Computed values

Compound & Symmetry & Case & Theory & Result & experiment \\
\hline
B2 TiRu & Pm-3m & at 2.5 GPa & DFT-PBEsol & D(E) averaged from about 0.2 eV below to about 0.2 eV above E$_F$ 0.253 states/eV per atom; average Fermi velocity 7.445 10⁵ m/s; melting point 2640 K & TiRu (B2, Pm-3m) at ambient pressure: melting point 2130 °C (congruent, approximate) \\
Pt$_2$GeSi & Pmma, no. 51 & - & PET-OMat-S (machine-learned potential) & E$_{form}$ -0.5 eV atom⁻¹ & - \\
Hf$_6$ZrN$_7$ & C2/m, no. 12 & +2.4% biaxial strain in the (001) plane & DFT-PBE & D(E) averaged from about 0.4 eV below to about 0.4 eV above E$_F$ 0.332 states/eV per atom; strain energy 20.44 meV atom⁻¹; half-trace of the in-plane stress tensor (compression negative) 11.39 GPa & - \\
Ge$_3$BiGaTe$_6$ & R3m, no. 160 & -2.4% biaxial strain in the (0001) plane & rev-vdW-DF2 & out-of-plane strain normal to (0001) 2.953 % & - \\